Computed values

compound; space group; case; method; remark; result; experiment
LuNi5; P6/mmm; +3% uniaxial strain along [0001], other dimensions held; r2SCAN meta-GGA; -; "density of states within about 0.2 eV of the Fermi energy 0.760 states/eV per atom; spin polarization near E_F -54.75 %; highest spin moment of any atom 0.478 μB"; -
Co3SiGe2; P-3m1; -; DFT-LDA; -; "density of states within about 0.2 eV of the Fermi energy 0.987 states/eV per atom; spin polarization near E_F -44.76 %; highest spin moment of any atom 0.413 μB"; -
FeAu4Cu3; Pmmm; -; HISS; doubtful: it relaxed to a cell whose proportions differ from the given one's by over 8%; "density of states within about 0.2 eV of the Fermi energy 0.228 states/eV per atom; spin polarization near E_F 0.81 %; highest spin moment of any atom 3.485 μB"; -
D022 tantalum trialuminide; -; -; DFT (PBEsol); -; "density of states within about 0.2 eV of the Fermi energy 0.170 states/eV per atom; mean magnitude of the group velocity on the Fermi surface 3.360 10⁵ m/s"; -
orthorhombic CuRh2Pd2; Cmcm; on the lattice of Ni2Pd2Cu; HSEsol; -; density of states within about 0.2 eV of the Fermi energy 0.897 states/eV per atom; -
orthorhombic AlB3N3P; Amm2; -; HSEsol; -; density of states within about 0.2 eV of the Fermi energy 0.101 states/eV per atom; -
cubic Cu3SbTe4; P-43m; -; SOGGA; -; density of states within about 0.2 eV of the Fermi energy 0.409 states/eV per atom; -
Ni2In5; C2/m; -; OFR2; -; density of states within about 0.2 eV of the Fermi energy 0.496 states/eV per atom; -
L12-ordered PtFe3; -; +0.5% biaxial strain in the (111) plane; DFT (PBEsol); -; "density of states within about 0.2 eV of the Fermi energy 1.113 states/eV per atom; mean magnitude of the group velocity on the Fermi surface 3.172 10⁵ m/s; spin polarization near E_F -48.78 %; highest spin moment of any atom 2.703 μB; strain-induced change in total energy 0.448 meV/atom; average in-plane stress (σ_xx + σ_yy)/2 (tensile > 0) 1.669 GPa"; unstrained PtFe3 (ordered fcc, Pm-3m): ordered moment = 2.7 μB (for Fe)
monoclinic MnTiTe4; C2/m; at 2 GPa; r²SCAN+rVV10; -; "density of states within about 0.2 eV of the Fermi energy 0.386 states/eV per atom; spin polarization near E_F 55.64 %; highest spin moment of any atom 3.648 μB"; -
rhombohedral Ni2Se3; R-3; -1.5% biaxial strain in the (0001) plane, other dimensions held; r2SCAN meta-GGA; -; "density of states within about 0.2 eV of the Fermi energy 0.580 states/eV per atom; strain-induced change in total energy 6.142 meV/atom; average in-plane stress (σ_xx + σ_yy)/2 (tensile > 0) -3.650 GPa"; -
tetragonal Cu4MnS5; I-4; -; r2SCAN meta-GGA; -; "density of states within about 0.2 eV of the Fermi energy 0.784 states/eV per atom; spin polarization near E_F 10.91 %; highest spin moment of any atom 3.703 μB"; -
tetragonal Mn5Si2Al; I4/mmm; -; HISS; -; "density of states within about 0.2 eV of the Fermi energy 0.371 states/eV per atom; spin polarization near E_F -35.66 %; highest spin moment of any atom 3.591 μB"; -
Ag2SnSbTe4; P2/m; -; r2SCAN meta-GGA; -; density of states within about 0.2 eV of the Fermi energy 0.238 states/eV per atom; -
Nb2CrSi6; C222; -; DFT (PBEsol); -; density of states within about 0.2 eV of the Fermi energy 0.420 states/eV per atom; -
orthorhombic Cu5RhMo2; Amm2; -; DFT (PBEsol); -; density of states within about 0.2 eV of the Fermi energy 0.771 states/eV per atom; -